harmonic transition-state theory on optB88-vdW//rev-vdW-DF2 gives the bond-breaking step Si3H8* → SiH3SiH2* + SiH3* on Ni/Si-terminated NiSi(111) with a pre-adsorbed iPr-dad layer of 0.6 nm⁻² (1.54 nm² cell, iPr-dad: 1,4-diisopropyl-1,4-diazabutadiene) (remark: the same calculation in rev-vdW-DF2 missed its lab check on clean surfaces' barriers; an adsorbed state may be short-lived; a lower path, on which other bonds change too, may exist) a base-10 logarithm of the forward reaction rate constant in s⁻¹ at 200 °C of 3.1, a base-10 logarithm of the forward reaction rate constant in s⁻¹ at 300 °C of 4.4 and a base-10 logarithm of the forward reaction rate constant in s⁻¹ at 400 °C of 5.3.

harmonic transition-state theory on optB88-vdW//rev-vdW-DF2 gives the reaction Ru(dmbd)(CO)3* → Ru(dmbd)(CO)2* + CO* on Ru(0001) precovered with 3.8 NH per nm² (1.59 nm² cell, dmbd: 2,3-dimethylbutadiene) (remark: the same calculation in rev-vdW-DF2 missed its lab check on clean surfaces' barriers; a ligand is bound by another atom than usual; may be too fast, as any rise to the separated fragments isn't counted) a base-10 logarithm of the forward reaction rate constant in s⁻¹ at 200 °C of 10.8, a base-10 logarithm of the forward reaction rate constant in s⁻¹ at 300 °C of 11.2 and a base-10 logarithm of the forward reaction rate constant in s⁻¹ at 400 °C of 11.5.

harmonic transition-state theory on optB88-vdW//rev-vdW-DF2 gives the step in which adsorbed NH3 and adsorbed Br react to give adsorbed NH2 and adsorbed HBr on Hf/N-terminated HfN(100) (remark: the same calculation in rev-vdW-DF2 missed its lab check on barriers; freeing the products takes more than this barrier; only an estimate, as no saddle converged; a reactant or product has no intact minimum) a log10 of the forward rate constant in s⁻¹ at 200 °C, per site at unit coverages of -9.6, a log10 of the forward rate constant in s⁻¹ at 300 °C, per site at unit coverages of -5.9 and a log10 of the forward rate constant in s⁻¹ at 400 °C, per site at unit coverages of -3.3.

harmonic transition-state theory on optB88-vdW//rev-vdW-DF2 gives the surface reaction N2O_ads → N2_ads + O_ads on Rh(111) with 9.9 × 10¹⁴ cm⁻² of preadsorbed CO (supercell area of 1.01 nm²) (remark: the same calculation in rev-vdW-DF2 missed its lab check on clean surfaces' barriers; the saddle is mainly another motion than the bond's breaking) a base-10 logarithm of the forward reaction rate constant in s⁻¹ at 200 °C of 3.4, a base-10 logarithm of the forward reaction rate constant in s⁻¹ at 300 °C of 4.9, a base-10 logarithm of the forward reaction rate constant in s⁻¹ at 400 °C of 5.9, a log10 of the reverse reaction rate per site in s⁻¹ at unit coverages and 300 °C of -11.3 and a log10 of the probability of reaction per impinging gas molecule at 300 °C, provided the layer does not block it of -5.9.

harmonic transition-state theory on r2SCAN+rVV10//rev-vdW-DF2 gives the reaction Ru(acac)2(CO)2* → Ru(CH3C(O)CC(CH3)O)(acac)(CO)2* + H* on Ru/Si-terminated CsCl-type RuSi(110) (acac: acetylacetonate) (remark: the same calculation in rev-vdW-DF2 missed its lab check on barriers) a base-10 logarithm of the forward reaction rate constant in s⁻¹ at 300 °C of 5.6 and a base-10 logarithm of the forward reaction rate constant in s⁻¹ at 400 °C of 6.7.

harmonic transition-state theory on r2SCAN+rVV10//rev-vdW-DF2 predicts that the reaction Ti(N(CH3)2)3(Cp)* → Ti(N(CH3)2)2(Cp)* + N(CH3)2* on Si-terminated C54-TiSi2(111) precovered with 8.8 Cl per nm² (supercell area of 1.82 nm²) (remark: the same calculation in rev-vdW-DF2 missed its lab check on clean surfaces' barriers; the surface itself rearranges; the layer rearranges into a lower form than its reference; an adsorbed state may be short-lived; counts from the reactant's rearranged layer; the top may be too high, as its layer is in a higher form than the reactant's; may include a further rebuilding of the surface; may be too fast, as any rise to the separated fragments isn't counted) has a base-10 logarithm of the forward reaction rate constant in s⁻¹ at 200 °C of 0.7, a base-10 logarithm of the forward reaction rate constant in s⁻¹ at 300 °C of 2.4 and a base-10 logarithm of the forward reaction rate constant in s⁻¹ at 400 °C of 3.6.

harmonic transition-state theory on r2SCAN+rVV10//rev-vdW-DF2 predicts that the surface reaction SiH3Cl* → SiH2Cl* + H* over CoSi(100) (Co/Si termination) at an acac coverage of 2.6 per nm² (1.56 nm² cell, acac: acetylacetonate) (remark: the same calculation in rev-vdW-DF2 missed its lab check on clean surfaces' barriers; the barrier may be too high, as the path starts above the reactants' lowest state; the slab's lower magnetic state isn't used) has a base-10 logarithm of the forward reaction rate constant in s⁻¹ at 200 °C of 9.4, a base-10 logarithm of the forward reaction rate constant in s⁻¹ at 300 °C of 10.1, a base-10 logarithm of the forward reaction rate constant in s⁻¹ at 400 °C of 10.6, a log10 of the reverse reaction rate per site in s⁻¹ at unit coverages and 300 °C of 5.9 and a log10 of the probability of reaction per impinging gas molecule at 300 °C, provided the layer does not block it of -0.8.

harmonic transition-state theory on optB88-vdW//rev-vdW-DF2 predicts that the reaction Ir(CH2CHCH2)2* + O* → Ir(CH2CHCH2)(CH2CHCH)* + OH* on the Ir(111) surface (remark: the same calculation in rev-vdW-DF2 missed its lab check on barriers) has a log10 of the forward rate constant in s⁻¹ at 200 °C, per site at unit coverages of 1.6, a log10 of the forward rate constant in s⁻¹ at 300 °C, per site at unit coverages of 3.5, a log10 of the forward rate constant in s⁻¹ at 400 °C, per site at unit coverages of 4.9 and a log10 of the reverse reaction rate per site in s⁻¹ at unit coverages and 300 °C of 3.1.

harmonic transition-state theory on rev-vdW-DF2 gives *CH3CHO → *CH3CO + *H over Pt(111) (remark: this method missed its lab check on barriers) a base-10 logarithm of the forward reaction rate constant in s⁻¹ at 200 °C of 12.4, a base-10 logarithm of the forward reaction rate constant in s⁻¹ at 300 °C of 12.4, a base-10 logarithm of the forward reaction rate constant in s⁻¹ at 400 °C of 12.5, a log10 of the reverse reaction rate per site in s⁻¹ at unit coverages and 300 °C of 2.7 and a base-10 logarithm of the reactive sticking coefficient at 300 °C of -0.9.

harmonic transition-state theory on rev-vdW-DF2 predicts that the reaction Ru(EtCp)2* → Ru(cyclo[C(CHCH3)CHCHCHCH])(EtCp)* + H* on Al-terminated RuAl(100) precovered with 22.3 Ru per nm² (supercell area of 1.61 nm²) (remark: this method missed its lab check on clean surfaces' barriers; an adsorbate's ring lies on the surface, and has nearly left its metal; it may split as it lands; the search may have missed a lower arrangement of the layer; may be too fast, as any rise to the separated fragments isn't counted) has a base-10 logarithm of the forward reaction rate constant in s⁻¹ at 200 °C of 12.7, a base-10 logarithm of the forward reaction rate constant in s⁻¹ at 300 °C of 12.7 and a base-10 logarithm of the forward reaction rate constant in s⁻¹ at 400 °C of 12.8.

harmonic transition-state theory on r2SCAN+rVV10//rev-vdW-DF2 gives the reaction MoH2Cp2* + O* → MoH2(cyclo[CCHCHCHCH])(Cp)* + OH* on Mo(111) (remark: the same calculation in rev-vdW-DF2 missed its lab check on barriers; an adsorbate's ring lies on the surface, and has nearly left its metal; further bonds break past the saddle) a log10 of the forward rate constant in s⁻¹ at 200 °C, per site at unit coverages of 1.0, a log10 of the forward rate constant in s⁻¹ at 300 °C, per site at unit coverages of 3.1, a log10 of the forward rate constant in s⁻¹ at 400 °C, per site at unit coverages of 4.5 and a log10 of the reverse reaction rate per site in s⁻¹ at unit coverages and 300 °C of 5.1.

harmonic transition-state theory on RPBE//rev-vdW-DF2 gives the Langmuir–Hinshelwood reaction of Ta(CH3O)(NH2)* with H* yielding Ta(NH2)* and CH3OH* on N-terminated epsilon-TaN(10-11) (remark: the saddle is only one stage's, and another may be higher; DFT didn't follow the whole path) a log10 of the forward rate constant in s⁻¹ at 200 °C, per site at unit coverages of -20.0, a log10 of the forward rate constant in s⁻¹ at 300 °C, per site at unit coverages of -14.2, a log10 of the forward rate constant in s⁻¹ at 400 °C, per site at unit coverages of -10.1 and a log10 of the reverse reaction rate per site in s⁻¹ at unit coverages and 300 °C of 5.9.